First-principles data

- BaNi2PAs [P4mm, tetragonal], antiferromagnetic order between adjacent (100) planes: TPSS (remark: doubtful) density of electronic states g(E) within roughly 0.4 eV on either side of the Fermi level 0.703 states/eV per atom
- Si11C [Pm, monoclinic], (001) plane strained biaxially by -0.5%: DFT-PBE atomic volume 18 Å3/atom
- Hg8S7Se [P3m1, trigonal]: PET-OMat-S (machine-learned potential) C44 14.39 GPa
- SnCSi2O8 [Pmmm]: DFT-PBEsol heat of formation -1.4 eV/atom
- Ca2TiPbO6 [P4/mmm, tetragonal]: TPSS atomic volume 14 Å3/atom
- HgZnSe2 [R3m, rhombohedral], (0001) plane strained biaxially by -1%: DFT-PBEsol lowest Γ-point phonon frequency excluding acoustic modes (imaginary reported as negative) 30.32 cm⁻¹
- HZO (HfZrO4) [P-4m2, tetragonal], -1.6% axial strain in the [001] direction: SCAN calculated bandgap 4.6 eV
- W2Mo2Se7Te [Pm, monoclinic], (001) plane strained biaxially by +2%: PET-OMAD-S+D3(BJ) (machine-learned potential) atomic volume 20 Å3/atom
- Mn2CO [P-6m2]: DFT-PBE (remark: doubtful) heat of formation -0.5 eV/atom
- GaBSb2 [P-4m2, tetragonal]: PET-OMAD-S (machine-learned potential) (remark: without LO-TO splitting) highest optical phonon frequency at Γ 514 cm⁻¹
- Nb3MoSi8 [P2/m, monoclinic]: DFT-PBE heat of formation -0.5 eV/atom
- ZrSi2GeO8 [P-1], at 12 GPa: DFT-r2SCAN atomic volume 9 Å3/atom
- kappa-Fe3AlC [Pm-3m, cubic]: DFT-PBEsol net spin moment 0.6 μ_B/atom
- SrCaAsI [Pmm2], +0.5% biaxial strain in the (001) plane: LAK atomic volume 45 Å3/atom
- CuCdSe2 [R3m, rhombohedral]: PET-OMat-S (machine-learned potential) (remark: without LO-TO splitting) highest optical phonon frequency at Γ 187 cm⁻¹
- lead scandium tantalate (Pb2ScTaO6) [P4/mmm, tetragonal]: DFT (LDA) mass density 9.397 g/cc, average nearest-neighbor distance ⟨d_NN⟩ 2.123 angstrom, lattice constant a 4.009 angstrom, unit-cell edge length c 8.094 angstrom, ⟨d⟩ from the Sc site to its 6 NNs 2.035 angstrom
- NiIBr, atomically thin sheet: PBEsol+U largest local spin magnetic moment μ_spin 1.462 Bohr magnetons
- TaW2 [Fmmm, orthorhombic], -1.2% axial strain in the [001] direction: MACE-MPA-0 (machine-learned potential) atomic volume 17 Å3/atom
- ScAl3O6 [R-3]: r2SCAN+D3(BJ) direction-averaged optical dielectric constant 3.318, polarization-averaged long-wavelength refractive index 1.822, double refraction (n_e − n_o) -0.114
- Ta5V3N8 [Fmm2]: DFT-r2SCAN lattice constant a 5.614 angstrom, unit cell dimension b 11.53 angstrom, unit-cell edge length c 9.935 angstrom, mass density 12.08 g/cc, average nearest-neighbor distance ⟨d_NN⟩ 2.154 angstrom, shortest center-to-vertex distance in the N coordination polyhedron 2.138 angstrom
- Al3PAs2 [P3m1, trigonal], (0001) plane strained biaxially by +1.5%: GFN1-xTB (tight binding) strain energy per atom 4.085 meV atom⁻¹, mean in-plane normal stress in the tension-positive convention 1.982 GPa
- Pb2Sb2O5 [P-3m1]: DFT-PBEsol calculated bandgap 0.0 eV
- copper (Cu): DFT-PBE bulk modulus B_0 141 GPa; vs expt.: bulk modulus 140 GPa (fcc)
- CsRbZrF6 [P-3m1, trigonal], P-3m1 configuration, 100% heteroatomic pairs: DFT-HSE06 calculated bandgap 9.2 eV